Calculated properties

With DFT-r2SCAN, we obtain for Ag3As [Pm-3m, No. 221] a theoretical smallest valence-to-conduction band gap at the same k-point of 1.623 eV.